Formula  Symmetry  Case  Theory  Remark  Result  experiment
Zn$_5$CdS$_4$Se$_2$  P3m1  -  PBEsol+D3(BJ)  -  hole mass (harmonic mean over directions) 0.314 m_e  -
LaHfNO2  Pmma  -  DFT (r2SCAN)  -  hole mass (harmonic mean over directions) 0.637 m_e  -
cubic AlP  -  -0.8% biaxial strain in the (001) plane  DFT (r2SCAN)  -  hole mass (harmonic mean over directions) 0.389 m_e; energy relative to the unstrained cell 1.162 meV/atom; mean in-plane stress, positive in tension -1.143 GPa  -
ZrSi$_3$O$_8$  C2  -  DFT (PBEsol)  doubtful  hole mass (harmonic mean over directions) 2.250 m_e  -
SnCdSi$_2$O$_6$  C2/c  -  DFT (r2SCAN)  doubtful  hole mass (harmonic mean over directions) 1.451 m_e  -
W2SSe3  C2/m  +3% shear strain between [010] and [100]  r2SCAN+D3(BJ)  -  hole mass (harmonic mean over directions) 0.797 m_e; energy relative to the unstrained cell 1.050 meV/atom; shear stress 0.545 GPa  -
HfSnSc$_2$O$_6$  R-3  at 3 GPa  DFT (PBEsol)  doubtful  hole mass (harmonic mean over directions) 1.595 m_e  -
Hf$_2$LaKO$_6$  P4/mmm  -  DFT (PBE)  doubtful  hole mass (harmonic mean over directions) 1.665 m_e  -
SnPbBr$_6$  R3  -  PBEsol+D3(BJ)  -  hole mass (harmonic mean over directions) 1.347 m_e  -
CrNaSe$_2$  R-3m  +1.5% uniaxial strain along [1-100]  PBEsol+U  -  hole mass (harmonic mean over directions) 0.475 m_e; largest spin moment on one atom 3.435 μB; energy relative to the unstrained cell 1.076 meV/atom; uniaxial stress, positive in tension 1.266 GPa  unstrained CrNaSe2 (R-3m): ordered moment = 2.36 μB (for Cr, powder neutron diffraction)
hexagonal Ge$_2$Sb$_2$Te$_5$  P-3m1  +1% uniaxial strain along [11-20]  optB88-vdW  -  hole mass (harmonic mean over directions) 0.085 m_e; energy relative to the unstrained cell 0.520 meV/atom; uniaxial stress, positive in tension 0.539 GPa  -
LaTaO4  P-4m2  at 4.5 GPa  DFT (PBEsol)  -  hole mass (harmonic mean over directions) 2.549 m_e  -
MgZn4Se3Te2  R3m  -  PW91  -  hole mass (harmonic mean over directions) 0.252 m_e  -
alpha-AlNaO$_2$  -  +1% uniaxial strain along [1-100], other dimensions held  DFT (PBEsol)  doubtful  hole mass (harmonic mean over directions) 2.192 m_e  -
Mg3Zn5O8  Imm2  -0.75% biaxial strain in the (010) plane  DFT-LDA  -  hole mass (harmonic mean over directions) 0.792 m_e  -
FeBi$_2$ScO$_6$  R3  +2.4% uniaxial strain along [0001]  DFT (PBEsol)  doubtful  hole mass (harmonic mean over directions) 3.061 m_e  -
nitratine (NaNO3)  R-3c  at 2 GPa  DFT (r2SCAN)  doubtful  hole mass (harmonic mean over directions) 6.565 m_e  -
NbTaS$_5$  Cm  -  DFT-LDA  -  hole mass (harmonic mean over directions) 0.980 m_e  -
CsTlCl3  Fm-3m  -3% biaxial strain in the (001) plane, other dimensions held  DFT (PBE)  -  hole mass (harmonic mean over directions) 0.518 m_e  -
PtZrSSe$_3$  -  free-standing 2D crystal  DFT (PBE)  -  hole mass (harmonic mean over directions) 0.338 m_e  -
KSrCO3F  P-6m2  -2% biaxial strain in the (0001) plane  DFT (PBEsol)  doubtful  hole mass (harmonic mean over directions) 1.553 m_e  -
ordered In$_{1.5}$Al$_{0.5}$O$_3$  R3  -  DFT (PBE)  doubtful  hole mass (harmonic mean over directions) 1.748 m_e  -
TiMg$_2$SiO$_6$  R3  -3.6% uniaxial strain along [0001]  DFT (PBEsol)  -  hole mass (harmonic mean over directions) 1.211 m_e; energy relative to the unstrained cell 10.64 meV/atom; uniaxial stress, positive in tension -9.609 GPa  -
Al2TaNbS8  C2  -1.5% biaxial strain in the (001) plane  DFT (PBEsol)  doubtful  hole mass (harmonic mean over directions) 1.006 m_e  -